Compound & Symmetry & System & Theory & Remark & Result & lab value \\
\hline
W & Im-3m & (433) surface, unreconstructed, vicinal to (211) & RPBE on rescaled PBEsol geometries & not checked against measurements & work function φ 3.97 eV & work function = 4.2 eV ((433) face) \\
HfSi$_{2}$ (hafnium disilicide) & #63 & (110) surface, C49 structure, axes c < a < b, 17.7 Å slab, cut between atomic planes 0.70 Å apart, with Si outermost on both sides, reconstructed in a cell of 3.64 × 15.05 Å & r2SCAN meta-GGA & r2SCAN probably overstates the clean faces' magnetism; may depend on the slab's thickness; the slab may have begun to change phase, so it may depend on the thickness & work function φ (the lower of its 2 distinct values) 4.56 eV; work function φ (the higher of its 2 distinct values) 5.15 eV & - \\
NiSi2 & - & (597) surface, fluorite structure, unreconstructed, terrace ending in a whole Si-Ni-Si layer, vicinal to (111), second lowest-energy edge termination in PBEsol at midway chemical potentials, whose least coordinated atom is Si with 5 neighbours, with 1 more Si atom per period than the crystal and its terraces would have & r2SCAN+rVV10 on rescaled PBEsol geometries & not checked against measurements & work function φ 4.79 eV & - \\
iodine adsorbed on Ru(0001) at a coverage of 0.25 monolayer & - & - & RPBE & the added element's arrangement is assumed & work function φ 4.05 eV & - \\
Pt (platinum) & #225 & (112) surface, non-reconstructed, misoriented from the (111) plane & LDA on rescaled PBEsol geometries & not checked against measurements & work function φ 5.93 eV & Pt (fcc, Fm-3m): work function = 5.65 eV (polycrystal) \\
CuAl$_{2}$ (copper dialuminide) & #140 & (110) surface, C16 structure, 16.9 Å slab, relaxed in the 1×1 cell, cut between atomic planes 1.35 Å apart, with 1 Al per cell outermost on one side and 2 Al per cell on the other & r2SCAN meta-GGA & - & work function φ (on the side cut with 1 Al per cell outermost) 4.44 eV; work function φ (on the side cut with 2 Al per cell outermost) 4.52 eV & - \\
TiSi (titanium monosilicide) & #62 & (001) surface, FeB-type structure, axes b < c < a, 20.0 Å slab, relaxed in the 1×1 cell, cut between atomic planes 1.28 Å apart, with Ti outermost on both sides & r2SCAN meta-GGA & - & work function φ 3.95 eV & - \\
Co (cobalt) & #194 & (10$\bar{1}$2) surface, miscut from (10$\bar{1}$1), no reconstruction, short first interlayer spacing on the terrace, second-lowest-energy step-edge termination (PBEsol), minimum coordination number 7 at Co & r2SCAN+rVV10 on rescaled PBEsol geometries & not checked against measurements & work function φ 4.60 eV & Co (phase not stated): work function = 5 eV (typical literature value) \\
PtSe$_{2}$ (platinum diselenide) & #164 & (0001) surface, 1T polytype, selenium-terminated on both sides, 21.2 Å slab relaxed in a 1×1 cell, cut across a 2.70 Å interplanar gap & r2SCAN+rVV10 & - & work function φ 4.87 eV & - \\
Ir (iridium) & #225 & (100) cleavage through a layer of interstitial H, H sheet density 27.08 nm⁻² (2 per primitive in-plane cell), no net charge, cleaved between atomic layers 1.92 Å apart, then relaxed with H on the surface & r2SCAN meta-GGA & - & work function φ (of the face with H) 5.64 eV & - \\
Mo$_{2}$C (dimolybdenum carbide) & #60 & (100) surface, ζ-Fe2N-type structure, axes a < c < b, 18.9 Å slab, relaxed in the 1×1 cell, a cut that shares one atomic plane's atoms between the two sides, with C outermost on both sides & r2SCAN meta-GGA & - & work function φ 5.02 eV & Mo2C (phase not stated): work function = 4.74 eV \\